DFT results

According to r2SCAN with a full core hole, an O atom (of a hydroxyl; neighbours Ga at 1.87 Å (which has 4 O), Ga at 2.05 Å (5 O); H at 0.997 Å; 1.0 Å from the defect) at interstitial H (charge +1; as a hydroxyl; nearest metals Ga at 2.2 Å, Ga at 2.5 Å, Ga at 2.7 Å, In at 2.8 Å and Ga at 3.3 Å) in a-InGaZnO (In:Ga:Zn = 2:2:1) (broadening = 1 eV, energy calibrated to expt. ZnO peak) (remark: such values missed their lab check; a learned potential made the glass) has an onset of the O K-edge absorption (where the cross-section reaches 0.25 Mb) of 533.83 eV, a centroid of the O K-edge absorption (over 528 to 548 eV) of 539.54 eV, a peak energy of the O K-edge absorption (1st of 3 peaks) of 536.7 eV, a peak energy of the O K-edge absorption (2nd of 3 peaks) of 538.8 eV and a peak energy of the O K-edge absorption (3rd of 3 peaks) of 541.2 eV.
According to PBEsol ΔSCF on r2SCAN+rVV10 geometries, an I atom (bonded to Hf, and to Co and Si of the surface; one of 2 alike) of intact adsorbed HfI4 on (111)-oriented CoSi2 with a bare surface ending in the atomic planes Si, Co, Si (θ = 0.91 nm⁻²) (remark: its lab check passed, but had no case like this; at best metastable, as a reacted form is lower) has a core-level I 3d5/2 binding energy (from the Fermi level, calibrated to one measured line) of 619.86 eV.
At the r2SCAN+rVV10 level, the Mo(110)/w-Al0.67Sc0.33N(0001)/Mo(110) capacitor in short circuit (8 cation planes thick, ordered alloy with zigzag chains of the rarer cation, bcc Mo strained to fit the film, single domain, with 1/3 F added for each outermost cation at its top interface, polarized toward the top interface) (remark: not checked against measurements; includes any change in the interface's reconstruction) shows an energy change from the stoichiometric interface (relative to F2 at 0 K, uncorrected) of -4.02 eV per F added.
At the DD-PBE0 on HSE06 geometries level, a defect pair of a C atom occupying an O lattice site and an Y atom occupying a Hf lattice site in ferroelectric orthorhombic HfO2 (charge 0, spin 1/2, on the O site with 4 Hf at a mean 2.18 Å, about C1 symmetry, nucleus: O with 2 Hf at 1.99 to 2.11 Å and 1 Y at 2.26 Å, 2.62 Å from the atom with the most spin) (remark: the electron may be partly the host's own) shows an isotropic ¹⁷O hyperfine coupling a of -18.2 MHz, an axial ¹⁷O hyperfine coupling b (A∥ = a + 2b) of -5.57 MHz, a quadrupole coupling eQVzz/h of ¹⁷O of 1.20 MHz and a net spin on the atom (in its Voronoi cell) of 0.038 electrons.
At the harmonic transition-state theory on RPBE//rev-vdW-DF2 level, the reaction AlH3(N(CH3)3)* → AlH3* + N(CH3)3* on Ir(111) precovered with 6.8 Cl per nm² (1.03 nm² cell) (remark: an adsorbed state may be short-lived; it may split as it lands; only an estimate, as no saddle converged; may be too fast, as any rise to the separated fragments isn't counted) shows a log10 of the forward rate constant in s⁻¹ (200 °C) of 2.0, a log10 of the forward rate constant in s⁻¹ (300 °C) of 4.3 and a log10 of the forward rate constant in s⁻¹ (400 °C) of 5.8.
According to r2SCAN+rVV10 on rescaled PBEsol geometries, the step running along the [001] direction on the (110) facet of Rh (Fm-3m, No. 225) (no reconstruction, monolayer-high, from the (210) vicinal surface with 4.0 Å wide terraces) (remark: this method missed its lab check; run without spin, though a magnetic state lies lower) has a step formation energy per period of 315 meV and a step formation energy per length of 83.1 meV/Å.
According to DFT (PBEsol), RP-phase Sr5Ti4O13 co-doped with 2 La at the Sr site and 2 Al at the Ti site per 2 f.u. (lowest-energy configuration found, zero stress, SG P-1, ideal RP-cell axes a ≤ b) (remark: the same calculation in r2SCAN+rVV10 missed its lab check; its symmetry isn't settled) has a soft-mode frequency along a of 134 cm-1, a soft-mode frequency along b of 134 cm-1, a soft-mode frequency along c of 169 cm-1, a soft-mode share of the ionic permittivity along a of 0.32, a soft-mode share of the ionic permittivity along b of 0.26 and a soft-mode share of the ionic permittivity along c of 0.18.
According to r2SCAN molecular dynamics, one impact of a neutral 25 eV Ar atom on rearranged form of amorphous SiO2 with F (incident along the normal, aimed at a point 0.1 Å from the highest Si atom, on a line that passes 0.89 Å from F 0.8 Å above the top and 0.10 Å from Si 0.4 Å below the top, slab at 0 K, depths below the host's highest atom, negative above it) (remark: one trajectory, not a mean; a learned potential made the glass) has a depth of the projectile (at 42.8 fs) of -0.97 Å, a depth of the projectile (at 62.5 fs) of -1.14 Å, a depth of the projectile (at 80.1 fs) of -1.48 Å and a depth of the projectile (at 97.7 fs) of -1.83 Å.